formula & symmetry & system & theory & result \\
\hline
FrOsF6 & R-3 & - & HSE & calculated min. direct gap 3.82 eV \\
monoclinic Na$_4$AlSbO$_6$ & C2, #5 & 121Sb Mössbauer spectrum & r²SCAN & antimony isomer shift referenced to InSb 7.58 mm/s; e²qQ for Sb -1.20 mm/s; zz component of the Sb electric-field-gradient tensor in its principal axis system 2.74 ×10²¹ V/m²; electric field gradient asymmetry η at the antimony nucleus 0.43 \\
cubic Gd-Mg compound GdMg$_3$ & Fm$\bar{3}$m, #225 & - & r²SCAN & heat of formation -0.1 eV per atom \\
Mg5Hf3 & P4/mmm & - & r²SCAN & energy width ΔE of the hyperbolic window 0.00 eV; mean ε2 over 800–2500 nm (interband only, no Drude term) 64 \\
Pd2ZrIn & Fm-3m & - & r²SCAN & rigidity modulus 35.6 GPa; modulus of elasticity in tension 99.2 GPa; Poisson's ratio (μ) 0.39; theoretical density 9.76 g cm⁻³; K 152 GPa; universal anisotropy factor A$_U$ 2.2 \\
rhombohedral LiCa$_3$OsO$_6$ (lithium calcium osmium oxide) & R$\bar{3}$c, #167 & - & HSE & calculated E$_{gap}$ 2.7 eV \\
tetragonal YRu$_2$Sb$_2$ (yttrium ruthenium antimonide) & I4/mmm, #139 & - & r²SCAN & zz component of the Y electric-field-gradient tensor in its principal axis system -3.42 ×10²¹ V/m²; electric field gradient asymmetry η at the yttrium nucleus 0.00; zz component of the Ru electric-field-gradient tensor in its principal axis system -1.18 ×10²¹ V/m²; electric field gradient asymmetry η at the ruthenium nucleus 0.00; magnitude of the Ru quadrupole coupling constant 13.1 MHz; Ru NQR frequency ν$_{NQR}$ (highest line) 3.92 MHz \\
BaRhCuZn & R3m & - & r²SCAN & heat of formation -0.3 eV per atom \\